[MACE-MPA-0 (machine-learned potential)] Cu₄Mg₃O₇ (R3m): atomic volume = 12 A^3/atom